First-principles data

Q: What does r2SCAN+U give for TiSc2MnO6 (space group #146)?
A: The calculated band gap is 2.70 eV.

Q: What does DFT-HSE06 give for TcPm6O12 (space group #148) (remark: 4f levels left out)?
A: The calculated band gap is 1.63 eV.

Q: What does DFT-HSE06 give for defect chalcopyrite cadmium gallium selenide?
A: The calculated band gap is 2.44 eV.
When CdGa2Se4 (I-4) is measured, the band gap is 2.43 eV (defect chalcopyrite, 298 K).

Task: estimate the DFT-r2SCAN result for Na6Si2S7 (space group C2/c).
Answer: calculated band gap 3.78 eV

Q: What does DFT-HSE06 give for LaTl5S4 (space group #12)?
A: The calculated band gap is 0.95 eV.

Task: estimate the DFT-HSE06 result for La2MgMnO6 (space group C2/m).
Answer: calculated band gap 4.08 eV

Task: estimate the DFT-r2SCAN result for Ga6Zr5 (space group #65).
Answer: calculated band gap 0.00 eV

Task: estimate the DFT-r2SCAN result for Sn3Nb (space group #44).
Answer: calculated band gap 0.00 eV

Q: What does DFT-HSE06 give for ordered TlIn0.5Ga0.5Br2 (space group #10)?
A: The calculated band gap is 1.85 eV.

Task: estimate the DFT-HSE06 result for TmGdH2Cl4 (space group #187) (remark: 4f levels left out).
Answer: calculated band gap 5.31 eV

Q: What does DFT-HSE06 give for Sn2In2Se5 (space group #12)?
A: The calculated band gap is 0.53 eV.

Task: estimate the r2SCAN+U+rVV10 result for MnTl2BrCl3 (space group #71).
Answer: calculated band gap 3.54 eV